| formula | symmetry | system | method | remark | result |
|---|---|---|---|---|---|
| Rb2AsOF5 | I4mm | (100) surface, 5.9 Å film | N12 | - | conduction band minimum below the vacuum level 2.38 eV |
| ZrNbRu2 | P4/mmm | neutral Nb-on-Ru antisite, 32-atom cell | HSE06 | - | DOS within ~0.4 eV of E_F 0.467 states/eV per atom |
| SnGeSi2O8 | P2/m, No. 10 | neutral missing Ge atom (v_Ge), 48-atom simulation cell | DD-r²SCANH | - | calculated largest energy gap near the Fermi level 2.488 eV; calculated energy gap between occupied and unoccupied states 0.660 eV; net spin magnetization integrated over the cell 4 μ_B; largest single-site spin moment (m_max) 0.807 μ_B |
| ScCo2In | P4/mmm, No. 123 | neutral missing In atom (v_In), 32-atom simulation cell | PBEsol | - | DOS within ~0.4 eV of E_F 0.945 states/eV per atom |
| SrNi2P2 | I4/mmm, No. 139 | - | r2SCAN | - | DOS within ~0.2 eV of E_F 0.595 states/eV per atom |
| Sn2Ge7C3 | Cm, No. 8 | neutral missing Ge atom (v_Ge) (site 2 of 7), pure-element reservoirs, 48-atom supercell | HSE06 | doubtful: it includes the strain energy of another functional's geometry | defect formation enthalpy ΔH_f 2.54 eV |
| Y5RuCu4 | - | (110)-oriented slab, thickness ~7 Å, Au replacing the outermost Cu atoms | HSEsol | - | calculated bandgap 0.00 eV |
| La10ZnAgPb6 | P-31m, No. 162 | - | r2SCAN | - | compression modulus 48 GPa |
| LaFAt2 | R3m, No. 160 | At-site S (S_At) (site 1 of 2), 1/14 substitution | SOGGA | doubtful: it includes the strain energy of another functional's geometry | energy of substitution 1.21 eV |
| Mo6CoRh | Pm-3, No. 200 | - | LDA | - | DOS within ~0.4 eV of E_F 1.239 states/eV per atom; spin polarization ratio near the Fermi energy -5.37 %; largest single-site spin moment (m_max) 0.756 μ_B |
| Pd2SeS3 | P2_1, No. 4 | Se-site Bi (Bi_Se), 1/4 substitution | r2SCAN | - | DOS within ~0.4 eV of E_F 0.242 states/eV per atom |
| Ga2SeS | Pm | sheet, 2 layers | r²SCAN+rVV10 | doubtful | m_e* 0.39 m0 |
| Mg2Cd2Se3Te | C2, No. 5 | Cd-site Cu (Cu_Cd), 1/8 substitution | r2SCAN | - | lattice parameter a 13.54 Å; b-axis lattice constant 6.139 Å; lattice parameter c 6.143 Å; average bond length at the dopant site (4 nearest neighbors) 2.491 Å; change in average atomic volume -1.891 % |
| Ti4SnBiN2 | P-6m2, No. 187 | Bi-site Sb (Sb_Bi), 1/4 substitution | OFR2 | - | DOS within ~0.4 eV of E_F 0.587 states/eV per atom |
| MgCd4O5 | I4/mmm | (110) surface, 9.3 Å film | SevenNet-0 (machine-learned potential) | - | surface energy σ 0.46 J/m^2 |
| TiTa2Ru5Al2 | P4/mmm, No. 123 | Ru-site Fe (Fe_Ru) (next to 8 Al), 4% Fe doping | r2SCAN | - | lattice parameter a 3.085 Å; lattice parameter c 15.23 Å; average bond length at the dopant site (8 nearest neighbors) 2.545 Å; change in average atomic volume -0.479 % |
| trilithium tantalate | P2/c, No. 13 | neutral missing Li atom (v_Li) (site 6 of 6), pure-element reservoirs, 48-atom supercell | r2SCAN | - | defect formation enthalpy ΔH_f 5.45 eV |
| RbCo3O6 | C2/m | (010) surface, 16.8 Å film | WC | doubtful: it includes the strain energy of another functional's geometry | surface energy σ 1.22 J/m^2 |
| Hf8CN7 | P2/m, No. 10 | neutral missing Hf atom (v_Hf) (site 4 of 4), pure-element reservoirs, 32-atom supercell | PBEsol | - | defect formation enthalpy ΔH_f 4.90 eV |
| CaLa2ThN4 | I4/mmm, No. 139 | (100)-oriented surface, 10.2 Å slab | HSEsol | - | E_vac − E_VBM 3.23 eV |
| CrRuIrGa | F-43m | - | HSE06 | not the ground state | magnetic moment 0.51 μB per atom |
| GaAl7P4As4 | P1, No. 1 | neutral interstitial O atom (O_i), 32-atom simulation cell | r²SCAN+D4 | - | calculated largest energy gap near the Fermi level 1.663 eV; calculated energy gap between occupied and unoccupied states 1.663 eV |
| CZSiS | Pmn2_1, No. 31 | Si-site Ge (Ge_Si), 1/4 substitution | r²SCAN+D3(BJ)-ATM | - | energy of substitution 0.98 eV |
| Ti5Ru6Al | Immm, No. 71 | neutral interstitial H atom (H_i), 24-atom simulation cell | r2SCAN | - | DOS within ~0.4 eV of E_F 0.228 states/eV per atom |
| Al2SnWO8 | Cm, No. 8 | Sn-site Bi (Bi_Sn), 1/4 substitution | r2SCAN | - | energy of substitution 3.26 eV |
| La3Rh9B2Ge | P-3m1, No. 164 | neutral native B interstitial (B_i), pure-element reservoirs, 30-atom supercell | optB88-vdW | doubtful: it includes the strain energy of another functional's geometry | defect formation enthalpy ΔH_f 0.77 eV |
| VSn2 | - | (0001)-oriented slab, thickness ≈ 7 Å | TASK | - | calculated bandgap 0.00 eV |
| PtPdNi2Ge4 | Pm, No. 6 | - | MACE-MPA-0 (machine-learned potential) | - | compression modulus 122 GPa |
| L12 Pt3Pb | Pm-3m, No. 221 | - | HSE06 | - | DOS within ~0.4 eV of E_F 0.240 states/eV per atom; polycrystalline shear modulus in the Voigt-Reuss-Hill approximation 51.97 GPa; Young's modulus (Voigt–Reuss–Hill average) 143.3 GPa; elastic stiffness c11 245.3 GPa; elastic stiffness c12 173.1 GPa; elastic stiffness c44 66.37 GPa |
| In5GaAs2Sb4 | P1, No. 1 | neutral As antisite on the Sb site (As_Sb) (site 4 of 4), pure-element reservoirs, 36-atom supercell | HSE06 | doubtful: it includes the strain energy of another functional's geometry | defect formation enthalpy ΔH_f -0.17 eV |
| W5MoN6 | P3m1, No. 156 | W-site Ta (Ta_W) (site 5 of 5), 1/20 substitution | PET-MAD-S 1.6 (machine-learned potential) | - | energy of substitution -1.40 eV |
| monoclinic indium orthoniobate | - | In-site Ru (Ru_In), 1/4 substitution | r2SCAN | - | net spin magnetization integrated over the cell 1 μ_B; largest single-site spin moment (m_max) 0.712 μ_B |